DFT results

HSE06 hybrid DFT run on monoclinic Sc2O3, N_O, 2a position with (x, y, z) = (0, 0, 0) (remark: further charges may be stable) finished: charge-state transition level (+3/+2) referenced to the VBM = 1.24 eV, charge-state transition level (+3/+2) under the CBM = 3.99 eV, charge-state transition level (+2/0) referenced to the VBM = 1.58 eV, charge-state transition level (+2/0) under the CBM = 3.65 eV, charge-state transition level (0/-1) referenced to the VBM = 1.68 eV, charge-state transition level (0/-1) under the CBM = 3.55 eV